Simulation summary

| formula | symmetry | case | theory | remark | result |
|---|---|---|---|---|---|
| Mg3STe2 | P-3m1 | (10-10) biaxial strain, ε_∥ = +2%, ε_⊥ = 0 | PET-OMAD-S+D3(BJ) (machine-learned potential) | without LO-TO splitting | highest phonon wavenumber at q = 0 (without LO–TO splitting) 290 cm^-1 |
| Ru2Pt | P-62m | - | LDA | - | average DOS within approximately ±0.2 eV of the Fermi level 1.151 states/eV per atom |
| NbNi2Zn3 | P4/mmm | - | HSE06 | - | calculated bandgap 0.00 eV |
| RbScSe2 | P-3m1 | - | LDA | - | m_h* (harmonic average over directions) 0.354 mₑ |